Simulation summary

Within DFT (PBEsol), AgZnAlS3 (silver zinc aluminum sulfide) in Cm is found to have a shear sound speed (polycrystalline) of 2.513 km s⁻¹ and an elastic Debye temperature θ_D of 308.7 K.
Within DFT (PBEsol), SrPbSSe in P4/mmm is found to have a computed E_g of 0.79 eV.